Simulation summary

PBE+D4 run on Ga4TeSe2S in No. 156, neutral Vac_Se center (site 1 of 2), 32-atom cell, from the pure elements (remark: doubtful: it includes the strain energy of another functional's geometry) finished: formation energy = 3.03 eV
MACE-MPA-0+D3(BJ) (machine-learned potential) run on HfSn2SiO8 in No. 35, neutral Vac_O center (site 4 of 4), 24-atom cell, from the pure elements finished: formation energy = 4.53 eV
rev-vdW-DF2 run on WMoS2Se2 in No. 156, neutral W_Se center (next to 3 Mo), 24-atom cell, from the pure elements finished: formation energy = 5.74 eV
PET-OMat-S (machine-learned potential) run on PtAu in No. 166, neutral Vac_Pt center, 32-atom cell, Au-rich finished: formation energy = 1.17 eV
PET-MAD-S 1.6 (machine-learned potential) run on TiTaSi2 in P-6m2, neutral Ta-on-Ti antisite, 36-atom cell, from the pure elements finished: formation energy = 0.30 eV
r2SCAN run on YSc3B8 in P6/mmm, neutral B vacancy (site 2 of 2), 24-atom cell, from the pure elements finished: formation energy = 2.84 eV
r2SCAN run on ordered MoSe0.25Te1.75 in No. 6, neutral Vac_Te center (site 7 of 7), 24-atom cell, from the pure elements (remark: doubtful: it includes the strain energy of another functional's geometry) finished: formation energy = 2.84 eV
MACE-MPA-0 (machine-learned potential) run on ZrTi2N3 in No. 10, neutral Vac_N center (site 1 of 4), 24-atom cell, from the pure elements finished: formation energy = 2.71 eV
PBEsol run on Ag2BiO3 in No. 7, neutral Vac_Ag center (site 1 of 4), 24-atom cell, from the pure elements finished: formation energy = 0.83 eV
PBEsol run on MgZnSi2O6 in No. 146, neutral Vac_Mg center, 40-atom cell, from the pure elements finished: formation energy = 8.70 eV
PBE+D3(BJ) run on GaAlAs2 in Cm, neutral Al-on-Ga antisite (site 2 of 4), 32-atom cell, from the pure elements (remark: doubtful: it includes the strain energy of another functional's geometry) finished: formation energy = -0.23 eV
r2SCAN run on Cd5Zn5S2Te8 in No. 1, neutral Zn_i center, 40-atom cell, from the pure elements finished: formation energy = 1.27 eV